{"compound": "monoclinic Co2AgCu", "space_group": "#8", "method": "SevenNet-l3i5 (machine-learned potential)", "isotropic aggregate VS [km s⁻¹]": 2.294, "elastic Debye temperature θD [K]": 326.1}
{"compound": "monoclinic Na2YAsO4", "space_group": "#10", "method": "GGA-PBEsol", "isotropic aggregate VS [km s⁻¹]": 3.571, "elastic Debye temperature θD [K]": 503.7}
{"compound": "tetragonal CrFe5Tl2", "space_group": "#139", "method": "GGA-PBEsol", "isotropic aggregate VS [km s⁻¹]": 2.208, "elastic Debye temperature θD [K]": 306.9}
{"compound": "Ca3ZnO", "space_group": "Pm-3m", "method": "optB86b-vdW", "remark": "doubtful", "isotropic aggregate VS [km s⁻¹]": 3.443, "elastic Debye temperature θD [K]": 405.3}
{"compound": "orthorhombic Ag2CuPS4", "space_group": "#39", "method": "MACE-MPA-0 (machine-learned potential)", "isotropic aggregate VS [km s⁻¹]": 1.947, "elastic Debye temperature θD [K]": 238.7}
{"compound": "orthorhombic PtSiGe", "space_group": "#74", "method": "MACE-MPA-0 (machine-learned potential)", "isotropic aggregate VS [km s⁻¹]": 1.825, "elastic Debye temperature θD [K]": 236.4}
{"compound": "rhombohedral Mg4Co2NiZn", "space_group": "#166", "method": "GGA-PBEsol", "isotropic aggregate VS [km s⁻¹]": 2.277, "elastic Debye temperature θD [K]": 316.2}
{"compound": "trigonal Mn3Fe2Ni", "space_group": "#156", "method": "GGA-PBEsol", "isotropic aggregate VS [km s⁻¹]": 4.032, "elastic Debye temperature θD [K]": 613.3}
{"compound": "orthorhombic ScY2Ga2N5", "space_group": "#44", "method": "GGA-PBEsol", "isotropic aggregate VS [km s⁻¹]": 2.680, "elastic Debye temperature θD [K]": 370.5}
{"compound": "tetragonal MgFeRh4Al2", "space_group": "#123", "method": "HSE", "isotropic aggregate VS [km s⁻¹]": 3.675, "elastic Debye temperature θD [K]": 510.8}
{"compound": "triclinic LaCoInGaBi", "space_group": "#1", "method": "PET-OMat-S (machine-learned potential)", "isotropic aggregate VS [km s⁻¹]": 1.515, "elastic Debye temperature θD [K]": 172.9}
{"compound": "rhombohedral AlNiO3", "space_group": "#161", "system": "lattice fixed to that of TiNiO3", "method": "GGA-PBEsol", "isotropic aggregate VS [km s⁻¹]": 4.107, "elastic Debye temperature θD [K]": 634.7}
{"compound": "cubic Ir2Si", "space_group": "#225", "method": "vdW-DF-cx", "isotropic aggregate VS [km s⁻¹]": 2.025, "elastic Debye temperature θD [K]": 277.6}
{"compound": "tetragonal Co3Ni5", "space_group": "#119", "system": "lattice fixed to that of Rh3Ni5", "method": "GGA-PBEsol", "isotropic aggregate VS [km s⁻¹]": 3.071, "elastic Debye temperature θD [K]": 447.1}
{"compound": "Nb3Mn5Co3Zn", "space_group": "P3m1", "method": "GGA-PBEsol", "isotropic aggregate VS [km s⁻¹]": 3.335, "elastic Debye temperature θD [K]": 482.6}
{"compound": "tetragonal TiMnIrCu", "space_group": "#131", "method": "r²SCAN", "remark": "doubtful", "isotropic aggregate VS [km s⁻¹]": 2.678, "elastic Debye temperature θD [K]": 372.1}
{"compound": "trigonal SrRuFeO6", "space_group": "#162", "method": "MACE-MPA-0 (machine-learned potential)", "remark": "not the ground state", "isotropic aggregate VS [km s⁻¹]": 2.159, "elastic Debye temperature θD [K]": 298.9}
{"compound": "Ca2LuAgTe4", "space_group": "P2/m", "method": "r²SCAN", "isotropic aggregate VS [km s⁻¹]": 1.982, "elastic Debye temperature θD [K]": 210.8}
{"compound": "orthorhombic Cu3AsS3Se", "space_group": "#38", "method": "PET-OMat-S (machine-learned potential)", "isotropic aggregate VS [km s⁻¹]": 2.424, "elastic Debye temperature θD [K]": 300.8}
{"compound": "orthorhombic ordered Mg0.25Zn0.25Hg0.5Se0.25Te0.75", "space_group": "#39", "method": "PET-OMat-S (machine-learned potential)", "isotropic aggregate VS [km s⁻¹]": 1.598, "elastic Debye temperature θD [K]": 167.0}
{"compound": "triclinic ordered MgSe0.25S0.25Te0.5", "space_group": "#1", "method": "PET-MAD-S 1.6 (machine-learned potential)", "isotropic aggregate VS [km s⁻¹]": 2.200, "elastic Debye temperature θD [K]": 239.8}
{"compound": "orthorhombic CoRhAs2", "space_group": "#26", "method": "GGA-PBEsol", "isotropic aggregate VS [km s⁻¹]": 2.914, "elastic Debye temperature θD [K]": 401.8}
{"compound": "orthorhombic Zr2TiCo3Cu6", "space_group": "#63", "method": "SevenNet-l3i5 (machine-learned potential)", "isotropic aggregate VS [km s⁻¹]": 1.874, "elastic Debye temperature θD [K]": 266.5}
{"compound": "GaBP2", "space_group": "P-4m2", "method": "optB88-vdW", "isotropic aggregate VS [km s⁻¹]": 4.661, "elastic Debye temperature θD [K]": 603.7}